DFT results

RPBE//r²SCAN+rVV10 predicts that the reaction NMe2* → NMe* + CH3* (ligand's decomposition on a metal; following HNMe2 → NMe2* + H) on bare Ru(0001) (1.01 nm² cell) (remark: not checked against measurements) has a ΔE_rxn of -0.79 eV and a best-site reaction energy to the product, among the sites sampled of -0.92 eV.
rev-vdW-DF2 predicts that the surface reaction MoH2_ads → MoH_ads + H_ads on single-crystal Mo(321) (remark: this method puts whole depositions too far uphill) has a ΔEr (each adsorbed species calculated separately) of -0.12 eV.
r²SCAN+rVV10 predicts that the reaction O-[C4H12NSi]* + Zr(NMe2)4 → O-Zr(NMe2)3* + [C4H12NSi]NMe2 (Zr(NMe2)4 = tetrakis(dimethylamido)zirconium) at a full inhibitor layer of bis(dimethylamino)dimethylsilane (bound by SiMe2(NMe2)2 + H* → SiC4H12N* + C2H7N; 2.1 per nm²) on amorphous SiO2 surface with an OH density of 4.1 nm⁻² (1.45 nm² periodic slab model) (remark: not checked against measurements; one patch of a glass that a learned potential made; the slab has a lower form) has an energy of the adsorbed products relative to the separated reactants of 0.18 eV and an overall reaction energy, separated reactants to separated products of -0.27 eV.
r²SCAN+rVV10//rev-vdW-DF2 predicts that the reaction IrF2* + H* → IrF* + HF* on Ir(111) (remark: this method puts whole depositions too far uphill) has a ΔEr (each adsorbed species calculated separately) of -0.14 eV.
HSE06-D3(BJ)//r²SCAN+rVV10 gives the reaction Cl* + H* → HCl(g) (recombinative desorption) at neighbouring atoms of two dimers in one row (Si-Cl and Si-H) on otherwise H-covered Si(001)-2×1 with its in-plane lattice constant strained by +1.5% (2.44 nm² simulation cell) (remark: not checked against measurements) a reaction energy including product desorption of 3.12 eV, an E_rxn, adsorbed final state, no desorption of 2.87 eV and a desorption energy of the gaseous product of 0.26 eV.
r²SCAN+rVV10//rev-vdW-DF2 predicts that the reaction RhCl(PF3)2* + B* → Rh(PF3)2* + BCl* on the Rh(211) surface (remark: this method puts whole depositions too far uphill; a bond is so stretched that an adsorbate may be little more than its pieces; the slab's lower magnetic state isn't used) has a ΔEr (each adsorbed species calculated separately) of 0.15 eV.
r²SCAN+rVV10 predicts that the reaction O-H* + MoO2Cl2 → O-MoOCl2(OH)* at a full inhibitor layer of trimethoxy(propyl)silane (bound by Si(nPr)(OMe)3 + H* → SiC5H13O2* + CH4O; 1.8 per nm²) on TiN(111) terminated by a full O overlayer where the next N plane would sit, with one H per three O (1.62 nm² periodic slab model) (remark: not checked against measurements) has an energy of the adsorbed products relative to the separated reactants of -1.37 eV.
optB88-vdW//rev-vdW-DF2 predicts that the step in which adsorbed Al(CH3)2 and adsorbed TaF5 react to give adsorbed Al(CH3)2F and adsorbed TaF4 on Al-terminated Al3Ta(110) (remark: this method puts whole depositions too far uphill) has a ΔEr (each adsorbed species calculated separately) of -0.74 eV.